DFT results

trigonal Zr3Hf2N4 [No. 164]; r²SCAN; unit-cell parameter a: 3.220 Å; lattice parameter c: 13.21 Å; density: 9.608 g/cm³; average nearest-neighbor distance: 2.266 Å; shortest Hf–X distance (X in the first shell): 2.228 Å; first-shell Hf bond distance (max.): 2.252 Å
Cu2ZnSiS2Se2 [Fmm2], at 12 GPa; MS2; electron band mass: 0.22 m₀
CoPd2Ni9 [I4/mmm], I4/mmm order with 56% unlike pairs; GGA-PBEsol; net magnetic moment μ: 0.7 Bohr magnetons per atom
CdHg5SSe5 [P3m1]; r²SCAN (remark: without LO-TO splitting); ω_max(Γ): 250 cm-1
tetragonal SbOBr [No. 129]; rev-vdW-DF2; atomic volume: 20 Å³/atom
wolframite-type WNiO4; SCAN; electron band mass: 1.02 m₀
triclinic C16H11IO [No. 1], at 1 GPa; DD-PBE0; calculated minimum direct energy gap: 3.645 eV
orthorhombic Ga3Ti5 [No. 65]; r²SCAN; density: 5.872 g/cm³; average nearest-neighbor distance: 2.687 Å; lattice parameter c: 4.497 Å; ⟨d⟩ from the Ga site to its 12 NNs: 2.869 Å
tetragonal HfBa2GeO6 [No. 123], +2% [100] uniaxial strain, lateral dimensions fixed; PET-OMat-S (machine-learned potential); E(ε) − E(0): 4.404 meV/atom; stress along the uniaxial loading direction (positive for tension): 4.967 GPa
trigonal Sn2In2Au5 [No. 164], at 2 GPa; GGA-PBEsol (remark: doubtful); density of states N(E) averaged over approximately E_F ± 0.2 eV: 0.322 states/eV per atom
trigonal ordered Ga1.75Al0.25NP [No. 156]; GGA-PBEsol; atomic volume: 16 Å³/atom
trigonal ZrSn2S3Te3 [No. 156], -0.8% [11-20] uniaxial strain; rev-vdW-DF2; calculated E_gap: 0.0 eV